Calculated properties

compound	theory	remark	segregation energy from its most stable site in bulk Cu (negative if bound) [eV]
grain boundary diffusion of C along the Σ5 (210)[001] symmetric tilt grain boundary in fcc Cu	RPBE	the same calculation in r2SCAN missed its lab check	-0.53